1. Rb₂YPuSe₄ (space group P2/m, monoclinic): r2SCAN+rVV10 electron DOS effective mass 7.8 mₑ, effective density of states in the conduction band at 300 K 5.4e+20 cm^-3, spacing of the two lowest conduction bands in the spin channel of the CBM 0.15 eV, spin splitting between the conduction band edges 0.79 eV, valence-band hole effective mass 0.71 mₑ, mh* (DOS) 0.68 mₑ
2. Ba2PmUO6 (space group Fm-3m): r2SCAN+U electron DOS effective mass 10 mₑ, effective density of states in the conduction band at 300 K 8.5e+20 cm^-3, spacing of the two lowest conduction bands in the spin channel of the CBM 0.00 eV, mh* (DOS) 34 mₑ, Nv at 300 K 5e+21 cm^-3, splitting between the top valence band and the next same-spin band 1.40 eV
3. Mn₃VI₈ (space group R3̄m, rhombohedral): r2SCAN+U+rVV10 electron DOS effective mass 3.4 mₑ, effective density of states in the conduction band at 300 K 1.6e+20 cm^-3, spacing of the two lowest conduction bands in the spin channel of the CBM 0.00 eV, valence-band hole effective mass 1.9 mₑ, mh* (DOS) 3.8 mₑ, Nv at 300 K 1.8e+20 cm^-3
4. AgTeO₂(NO₃) (space group Pbcn, orthorhombic): r²SCAN electron DOS effective mass 3.3 mₑ, effective density of states in the conduction band at 300 K 1.5e+20 cm^-3, CB1–CB2 separation 0.00 eV, valence-band hole effective mass 3.4 mₑ, mh* (DOS) 8.9 mₑ, Nv at 300 K 6.6e+20 cm^-3
5. C₃₀H₂₂N₆ (space group P1̄, triclinic): r2SCAN+rVV10 electron DOS effective mass 13 mₑ, effective density of states in the conduction band at 300 K 1.1e+21 cm^-3, CB1–CB2 separation 0.06 eV, valence-band hole effective mass 24 mₑ, mh* (DOS) 13 mₑ, Nv at 300 K 1.2e+21 cm^-3
6. MgIn₆WO₁₂ (space group P1̄, triclinic): r2SCAN+U electron DOS effective mass 0.27 mₑ, effective density of states in the conduction band at 300 K 3.5e+18 cm^-3, spacing of the two lowest conduction bands in the spin channel of the CBM 1.53 eV, valence-band hole effective mass 22 mₑ, mh* (DOS) 12 mₑ, Nv at 300 K 1.1e+21 cm^-3
7. C8H12Cu2O8P2 (space group P21/c): r2SCAN+rVV10 electron DOS effective mass 7.7 mₑ, effective density of states in the conduction band at 300 K 5.4e+20 cm^-3, spacing of the two lowest conduction bands in the spin channel of the CBM 0.02 eV, spin splitting between the conduction band edges 0.10 eV, valence-band hole effective mass 4.5 mₑ, mh* (DOS) 2.7 mₑ
8. Ba₂CrPuO₆ (space group Fm3̄m, cubic): r2SCAN+U electron DOS effective mass 37 mₑ, effective density of states in the conduction band at 300 K 5.6e+21 cm^-3, spacing of the two lowest conduction bands in the spin channel of the CBM 0.56 eV, spin splitting between the conduction band edges 0.33 eV, valence-band hole effective mass 2.5 mₑ, mh* (DOS) 7.2 mₑ